| formula | symmetry | case | theory | result |
|---|---|---|---|---|
| orthorhombic Ni5PtFeMn | Immm | - | DFT-PBE | net magnetization 1.24 μ_B/atom |
| orthorhombic AuNaO | Cmme | - | DFT (r2SCAN) | average electron effective mass 0.89 m_0 |
| triclinic CuC2N2S2 | P-1 | +2% biaxial strain in the (010) plane | r²SCAN+D4 | density of states N(E) averaged over approximately EF ± 0.2 eV 0.227 states/eV per atom |
| tetragonal silver zinc tin sulfide | I-42m | +0.75% biaxial strain in the (110) plane | DFT-PBEsol | strain perpendicular to the (110) plane -0.747 % |